1. NiFe [P4/nmm], +2% biaxial strain in the (110) plane: vdW-DF density of states within about 0.2 eV of the Fermi level 0.899 states/eV per atom, mean Fermi velocity 3.070 10⁵ m/s, spin polarisation near the Fermi level -51.01 %, largest spin moment on one atom 2.589 μB; vs experimental value: unstrained Fe0.5Ni0.5 (alloy, Fm-3m): ordered moment 2.6 μB (for Fe, neutron diffraction and magnetometry)
2. ordered Sn₀.₁₂₅Si₀.₈₇₅C [Pm, No. 6]: r2SCAN static permittivity 10.4
3. ordered Ge₀.₂₅Si₀.₇₅ [R3m, No. 160]: WC volume 20.7 Å³/atom
4. ZnSnO₂ [Pm, No. 6], at 4 GPa: PBEsol volume 14.5 Å³/atom